Computed values

| Crystal | Symmetry | Theory | Result |
|---|---|---|---|
| CsRb2HfBr8 | P2/m | r²SCAN+rVV10 | states at Fermi level with spin-orbit coupling 0.05 per eV per atom |
| HfFe4Ge2 | P4_2/mnm | r²SCAN | states at Fermi level with spin-orbit coupling 0.60 per eV per atom |
| SrPd2Sb | R-3m | r²SCAN | states at Fermi level with spin-orbit coupling 0.45 per eV per atom |
| HfTa6Mo2 | C2/m | r²SCAN | states at Fermi level with spin-orbit coupling 0.95 per eV per atom |
| Hf4Ni3Rh | Pmm2 | r²SCAN | states at Fermi level with spin-orbit coupling 0.65 per eV per atom; cohesive energy with spin-orbit coupling 5.98 eV/atom |
| La6BiTe5 | C2/m | r²SCAN+rVV10 | states at Fermi level with spin-orbit coupling 0.62 per eV per atom |
| BaAu3Al4 | P4/mmm | r²SCAN | states at Fermi level with spin-orbit coupling 0.38 per eV per atom |
| Ti2Ni2IrPtAl2 | P-4m2 | r²SCAN | states at Fermi level with spin-orbit coupling 0.68 per eV per atom; cohesive energy with spin-orbit coupling 5.49 eV/atom |